Calculated properties

According to r2SCAN ΔSCF on r2SCAN+rVV10 geometries, a surface Y atom (bonded to 5 O, and to O of the adsorbate; 1.0 Å below the adsorbate-free surface's top heavy atom; one of 3 alike) beside reacted acetic acid (split into C2H3O2 (on Y) and H (on O)) on clean Y2O3(111) (bixbyite, space group Ia-3) (surface coverage 0.52 nm⁻²) (remark: its lab check passed, but had no case like this; its calibration, in a metal, may not carry over; other products may be lower; less sure for a transition metal in a compound) has a binding energy Eb of the yttrium 3d5/2 level with respect to the vacuum level of the surface without adsorbates (calibrated to one measured line) of 161.04 eV.
At the HSE06 ΔSCF on r2SCAN+rVV10 geometries level, a Y atom (bonded to 15 C, and to O of the surface) of intact adsorbed Y(MeCp)3 on (101) surface of α-cristobalite SiO2 with a single-silanol density of 4.9 nm⁻² (surface coverage 0.61 nm⁻²) (remark: its lab check passed, but had no case like this; its calibration, in a metal, may not carry over; less sure for a transition metal in a compound) shows a binding energy Eb of the yttrium 3d5/2 level with respect to the vacuum level of the surface without adsorbates (calibrated to one measured line) of 162.06 eV.